DFT results

At the r²SCAN+rVV10 level, a perovskite BaTiO3 supercell of 8 formula units with 1 Ti replaced by In and another 1 by Nb (lowest arrangement found, stress-free, space group Cm) (remark: not checked against measurements) shows a share of O in the valence band edge of 0.99, a share of Ti in the conduction band edge of 0.68, a share of Nb in the conduction band edge of 0.21 and a share of O in the conduction band edge of 0.10. At the r²SCAN level, Te-site-doped CdTe (F-43m) with 9.0×10²⁰ I atoms per cm³ (6.25% of that sublattice) (periodic array of neutral dopants, at the undoped r2SCAN+rVV10 lattice) (remark: not checked against measurements) shows a change from spin-orbit coupling in the Fermi level's depth in the band (undoped host with as many electrons in rigid bands) of -0.003 eV. At the HSE level, a P–Al defect pair (PSi–AlSi) in HfSiO4 (I4_1/amd) (charge +1, spin 1/2, about Cs symmetry, nucleus: O with 1 Si at 1.63 Å and 2 Hf at 2.11 to 2.31 Å, 2.77 Å from the atom with the most spin, mean of 2 alike) shows a principal ¹⁷O hyperfine value (smallest in size) of 0.44 MHz, a principal ¹⁷O hyperfine value (middle in size) of 0.56 MHz, a principal ¹⁷O hyperfine value (largest in size) of -16.9 MHz and a core-polarization part of the isotropic ¹⁷O hyperfine coupling of 4.60 MHz. At the RPBE on rescaled r²SCAN geometries level, P bound to the Ti vacancy in TiSi2 (Cmcm) (P next to 8 Si, including the vacancy's formation, P taken from PH3 with release of H2, removed Ti referred to the pure element) (remark: not checked against measurements) shows a solution energy (without zero-point energy) of 4.18 eV and a solution energy (with zero-point energy from r2SCAN) of 4.00 eV. According to HSE, an interfacial N dangling bond backed by two Si and one Ga, with F added, in Si3N4 on the polar faces of Al0.25Ga0.75N (1.4 Å into the amorphous Si3N4 from interface 1, the metal face, (0001), of Al0.25Ga0.75N against Si3N4) (remark: one site in one model; shallow levels aren't counted; a lower structure may be missing; the passivant doesn't stay bonded at the defect; the defect moves or rebonds away from this site; a nearby site is lower; a lower state of another sort isn't counted; the carrier is trapped on other atoms nearby) has a stable charge with the Fermi level at the VBM of Al0.25Ga0.75N of 1 e and a stable charge with the Fermi level at the CBM of Al0.25Ga0.75N of -2 e. At the B3LYP-D4/C-PCM level, the sixth transition state in the aqueous cleavage of the Si-N bond of Si(NH2)2(OH)-N(SiH3)2 (a cluster model of silicon nitride) by H2F3⁻ (3 further explicit waters, etchant at 1 mol/L, associative path; at this point: Si-N breaks) shows a Si-N distance (bond to the leaving group) of 2.444 Å and a magnitude of the imaginary frequency of 106 cm-1. At the r²SCAN+rVV10 level, the reaction N-H* + N-Al(NH2)2* → (N)2Al(NH2)* + NH3 (condensation; following N-H* + AlMe3 → N-AlMe2* + CH4 and then N-AlMe2* + NH3 → N-AlMe(NH2)* + CH4 and then N-AlMe(NH2)* + NH3 → N-Al(NH2)2* + CH4; the grafted Al is bonded to one N and one NH2 of the surface) on (10-10) surface of AlN with one NH2 group on each outermost aluminum atom and one hydrogen atom on each outermost nitrogen atom (0.93 nm² cell) (remark: not checked against measurements; may be largely strain; the path ends above the lowest product, and the step's own rise may be far lower) shows an overall barrier (largest rise from any state to a later one, desorption included) of 2.69 eV. According to B3LYP-D4/C-PCM, the wet-etch step in which aqueous F⁻ breaks the Mo-O bond of the MoO3 cluster model MoO2(OH)-OMoO2OH (1 further explicit water, etchant at 1 mol/L, a path on which the metal first binds the new group) (remark: this method missed its lab check; the metal has fewer neighbors than in many solids, so may react far more easily than its film; the metal may hold too few waters; with so few waters the barrier may be far off; ωB97M-V's barriers on metals are below measured ones; forms with a further bridge, which can be much lower, were left out) has a Gibbs energy rise at 25 °C (between the two points that set ωB97M-V's barrier) of 25.9 kJ/mol. At the r²SCAN level, an isolated 1.78 nm thick (10-10) slab of Ti (P6_3/mmc) (14 atomic layers, both faces Ti-terminated and cut 0.85 Å above the next layer, 300 K, current along [1-210], by projection on atomic spheres) (remark: magnetic here, unlike the bulk, perhaps spuriously; functionals differ widely on its moments; the density wasn't fully converged; its bands differ slightly from the self-consistent ones) shows a share of the ballistic conductance (layer 1 from the top) of 11.4 %, a share of the ballistic conductance (layer 2 from the top) of 7.9 %, a share of the ballistic conductance (layer 3 from the top) of 5.9 %, a share of the ballistic conductance (layer 4 from the top) of 5.9 %, a share of the ballistic conductance (layer 5 from the top) of 6.3 % and a share of the ballistic conductance (layer 6 from the top) of 6.2 %. At the LAK on r²SCAN geometries level, InGaZnO4 (space group R3m) doped with 3.1×10²¹ cm⁻³ Br on 6.25% of the O sites (crystal with Ga and Zn in separate layers, periodic array of neutral dopants, site beside 1 Ga and 3 Zn, at the undoped r2SCAN lattice, site symmetry 3m, no spin-orbit coupling) (remark: not checked against measurements; the structure may be peculiar to so small a cell) shows a number of free electrons per dopant of 1. According to r²SCAN, the recoil ejection of Zn(OH2) from the surface of rearranged form of amorphous InGaZnO4 with OH, then modified (added HF: 5.2 per nm²) (kick along the outward normal to the group Zn(OH2) as a whole, which has 2 Zn-O and 2 Zn-F bonds to the surface and whose Zn lies 2.09 Å below the highest atom, 1.16 nm² cell at 0 K) (remark: not checked against measurements; a learned potential made the glass) has a frozen-atom removal energy (to take neutral Zn(OH2) far away with every atom frozen) of 10.11 eV. According to HSE06 on r²SCAN geometries, an O atom (bonded to 2 In and 1 Ga; 3.19 Å from the defect) at an O vacancy holding two H (charge +2; as one H on metal and a hydroxyl; the missing O was bonded to 3 In and 1 Zn; nearest metals In at 2.1 Å, In at 2.2 Å, Zn at 2.7 Å, In at 2.7 Å and Zn at 2.9 Å) in non-crystalline In–Ga–Zn oxide with [In]:[Ga]:[Zn] = 3:1:1 (remark: such values missed their lab check; a learned potential made the glass) has a quadrupole coupling C_Q of ¹⁷O of 5.68 MHz.